Calculated properties

[r2SCAN] AlLaY₂ (P4/mmm, No. 123): zz component of the La electric-field-gradient tensor in its principal axis system = -3.98 ×10²¹ V/m², EFG asymmetry parameter η at the La site = 0.00, absolute value of eQV_zz/h at the lanthanum nucleus = 19.8 MHz, highest-frequency La NQR line = 4.25 MHz, zz component of the Y electric-field-gradient tensor in its principal axis system = 1.45 ×10²¹ V/m², EFG asymmetry parameter η at the Y site = 0.00
[r2SCAN] AuCaPt (Imma, No. 74): zz component of the Au electric-field-gradient tensor in its principal axis system = -31.7 ×10²¹ V/m², EFG asymmetry parameter η at the Au site = 0.25, absolute value of eQV_zz/h at the gold nucleus = 419 MHz, highest-frequency Au NQR line = 212 MHz
[r2SCAN+rVV10] As₂Hg (C2/m, No. 12): zz component of the Hg electric-field-gradient tensor in its principal axis system = -68.8 ×10²¹ V/m², EFG asymmetry parameter η at the Hg site = 0.25, absolute value of eQV_zz/h at the mercury nucleus = 644 MHz, highest-frequency Hg NQR line = 325 MHz
[r2SCAN] Hg₂Mo₂O₇ (P2/c, No. 13): zz component of the Hg electric-field-gradient tensor in its principal axis system = -58.4 ×10²¹ V/m², EFG asymmetry parameter η at the Hg site = 0.11, absolute value of eQV_zz/h at the mercury nucleus = 546 MHz, highest-frequency Hg NQR line = 274 MHz
[r2SCAN] Pt₂SrZn₃ (P6/mmm, No. 191): zz component of the Pt electric-field-gradient tensor in its principal axis system = 17.7 ×10²¹ V/m², EFG asymmetry parameter η at the Pt site = 0.17
[r2SCAN] Ni₆Pd₅Pt (Immm, No. 71): zz component of the Pt electric-field-gradient tensor in its principal axis system = 2.76 ×10²¹ V/m², EFG asymmetry parameter η at the Pt site = 0.34
[r2SCAN] Mg3Pt2Au (P4/mmm): zz component of the Pt electric-field-gradient tensor in its principal axis system = 12.8 ×10²¹ V/m², EFG asymmetry parameter η at the Pt site = 0.00, zz component of the Au electric-field-gradient tensor in its principal axis system = 9.00 ×10²¹ V/m², EFG asymmetry parameter η at the Au site = 0.00, absolute value of eQV_zz/h at the gold nucleus = 119 MHz, highest-frequency Au NQR line = 59.5 MHz
[r2SCAN+rVV10] CuHgKS₂ (P2/c, No. 13): zz component of the Hg electric-field-gradient tensor in its principal axis system = 14.3 ×10²¹ V/m², EFG asymmetry parameter η at the Hg site = 0.93, absolute value of eQV_zz/h at the mercury nucleus = 134 MHz, highest-frequency Hg NQR line = 76.1 MHz